Compound, Symmetry, Functional, Result, experiment
Ti₂MoC₂Si, P6₃mc, PET-MAD-S 1.6 (machine-learned potential), isotropic shear modulus μ (Hill approximation) 111.7 GPa; aggregate Young's modulus Y (VRH) 279.4 GPa; second-order elastic constant C11 307.4 GPa; second-order elastic constant C12 107.0 GPa; second-order elastic constant C13 140.8 GPa; second-order elastic constant C33 290.3 GPa, -
zirconium nitride, P6₃/mmc, DFT-LDA, isotropic shear modulus μ (Hill approximation) 167.2 GPa; aggregate Young's modulus Y (VRH) 417.9 GPa; second-order elastic constant C11 524.2 GPa; second-order elastic constant C12 155.3 GPa; second-order elastic constant C13 144.8 GPa; second-order elastic constant C33 564.6 GPa, "ZrN (fcc, Fm-3m): Young's modulus = 510 GPa; ZrN (rock salt, Fm-3m): shear modulus = 153 GPa (average shear modulus)"
Ta₆ZrC₇, Immm, PET-OMAD-S (machine-learned potential), isotropic shear modulus μ (Hill approximation) 155.7 GPa; aggregate Young's modulus Y (VRH) 396.8 GPa; Poisson's ratio (Voigt–Reuss–Hill average) 0.274; longitudinal acoustic velocity (polycrystalline average) 6.109 km/s; polycrystalline shear wave velocity 3.406 km/s; Debye characteristic temperature from elastic data 505.5 K, -
wurtzite cadmium sulphide, -, DFT-LDA, isotropic shear modulus μ (Hill approximation) 18.06 GPa; aggregate Young's modulus Y (VRH) 49.71 GPa; second-order elastic constant C11 92.39 GPa; second-order elastic constant C12 57.70 GPa; second-order elastic constant C13 50.00 GPa; second-order elastic constant C33 103.0 GPa, "shear modulus = 15 GPa (hexagonal, polycrystal, 293 K), Young's modulus = 42 GPa (hexagonal, polycrystal, 293 K), C11 = 85.65 GPa (hexagonal, single crystal, 298 K), C12 = 53.34 GPa, C13 = 45.67 GPa (wurtzite, single crystal, 300 K, adiabatic), C33 = 91.83 GPa (B4 (α-ZnS type), 300 K)"